Calculated properties

Compound, Symmetry, Functional, Result
VRh, Cmmm, r2SCAN with spin–orbit coupling, "orbital moments (spins along b, V) -0.002 μB; orbital moments (spins along c, V) -0.001 μB"
CaInF5, C2/c, r2SCAN meta-GGA, electron mass (along c) 0.63 m_e; electron mass (along b) 0.67 m_e; electron mass (normal to the bc plane) 0.68 m_e